RPBE on rescaled r²SCAN geometries run on aluminium in Fm-3m, #225, Cu on one Al site paired with F displaced from the center of a second, vacant Al site, 108-atom host supercell (remark: not checked against measurements; may include binding to the vacancy beside F; may not be converged with the k-mesh; only an order of magnitude, with no vibrational entropy) finished: base-10 logarithm of the mass-action constant for pair formation at 100 °C (dilute solution, concentrations per host atom) = 1.9, base-10 logarithm of the mass-action constant for pair formation at 400 °C (dilute solution, concentrations per host atom) = 1.6